Computed values

Within HSE06@PBE, Si2As3PO14 [P1] (+2% biaxial strain in the (001) plane) is found to have a calculated band-gap energy of 4.4 eV.
Within DFT (r2SCAN), orthorhombic ScPb2NbO6 [Amm2, no. 38] (-1% biaxial strain in the (001) plane) is found to have a V/N of 14 Å³ per atom.
FeB2 [P6/mmm] was studied in DFT-PBEsol, where its magnetization M equals 0.2 μ_B/atom.
rhombohedral Mg2Ag3Zn [R-3m, no. 166] was studied in DFT (LDA) (remark: doubtful: it includes the strain energy of another functional's geometry), where its heat of formation equals -0.1 eV per atom.
NaLiTe2 [P63/mmc] was studied in DFT-PBE, where its heat of formation equals -0.7 eV per atom.
hexagonal Cd3SeTe2 [P-6m2, no. 187] was studied in DFT (r2SCAN), where its N(E) within ~0.2 eV of E_F equals 0.219 states/eV per atom.
tetragonal Al5P4As [I-4, no. 82] was studied in GFN1-xTB (tight binding) (remark: without LO-TO splitting), where its highest phonon wavenumber at q = 0 (without LO–TO splitting) equals 398 cm⁻¹.
Within PET-OMat-S (machine-learned potential), hexagonal Ti2MoAlC2 [P6_3mc, no. 186] is found to have a heat of formation of -0.7 eV per atom.
Within DFT-PBEsol, monoclinic WMoGeSi3 [Cm, no. 8] (+4.5% uniaxial strain along [100], other dimensions held) is found to have a N(E) within ~0.2 eV of E_F of 0.182 states/eV per atom, a strain energy E_s of 37.17 meV per atom and a tension-positive uniaxial stress of 17.95 GPa.
rhombohedral Co3PtSi4 [R3, no. 146] was studied in PET-OMat-S (machine-learned potential), where its bulk elastic modulus equals 206 GPa.
hexagonal aluminum monoxycarbide [P-6m2, no. 187] was studied in DFT-PBE, where its V/N equals 11 Å³ per atom.
Within DFT-PBE, a 2D sheet of Re2S3Se is found to have a N(E) within ~0.2 eV of E_F of 0.279 states/eV per atom.
Ga2AsSb [P3m1] was studied in DFT (r2SCAN), where its V/N equals 26 Å³ per atom.
cubic Sr4Sn3 [I-43d, no. 220] (on the lattice of Sr4Bi3) was studied in DFT-PBE, where its calculated band-gap energy equals 0.0 eV.
Within PET-OMAD-S+D3(BJ) (machine-learned potential), In2AlN3 [Cmc21] (-3% uniaxial strain along [010]) is found to have a V/N of 13 Å³ per atom.
monoclinic zinc pyroarsenate [C2/m, no. 12] (-1% uniaxial strain along [010]) was studied in DFT-PBE, where its hole effective mass m_h* harmonically averaged over directions equals 1.618 m0, its strain energy E_s equals 0.240 meV per atom and its tension-positive uniaxial stress equals -0.927 GPa.